DFT results

HSE06 hybrid DFT predicts that B_Si-Na_i in alpha-quartz silicon dioxide (charge -1, spin 1/2, about C1 symmetry, nucleus: O with 2 Si at 1.61 to 1.71 Å, 1.71 Å from the atom with the most spin) (remark: this charge is never the stable one) has a p-projected spin magnetization within the atom's PAW sphere of 0.099 electrons. HSE06 hybrid DFT predicts that a near-interfacial V_Ge center in a HfO2-on-Ge(001) stack (3.2 Å into the Ge from interface 1, the upper (001) face of Ge against HfO2, at a site bonded to 4 Ge) (remark: one site in one model) has a net spin magnetic moment in charge state -2 of 0.00 μB and a closest Ge–Ge distance across the vacancy at charge -2 of 3.16 angstrom. r2SCAN meta-GGA gives a Zn atom (bonded to 4 O and 1 H; to 5 O without the defect; 1.97 Å from the defect) at an O vacancy holding one H (charge +1; as H on metal; the missing O was bonded to 1 In and 3 Zn; nearest metals Zn at 1.7 Å, In at 1.9 Å, Zn at 2.2 Å, Zn at 2.7 Å and In at 3.3 Å) in amorphous In-Zn oxide (In:Zn = 1:2) (remark: such values missed their lab check; a learned potential made the glass; the sign means little, as η is near 1) a ⁶⁷Zn quadrupole coupling constant (C_Q) of 12.8 MHz and an electric-field-gradient (EFG) asymmetry η of 0.95. r²SCAN+rVV10 predicts that the Mo_i defect in antimonselite (antimony(III) selenide) (remark: the spin is unsure; a lower state may be missing) has an unpaired electron number in the q = +6 state of 0.0, an unpaired electron number in the q = +5 state of 1, an unpaired electron number in the q = +4 state of 2, an unpaired electron number in the q = +3 state of 3, an unpaired electron number in the q = -2 state of 2 and an unpaired electron number in the q = -3 state of 1.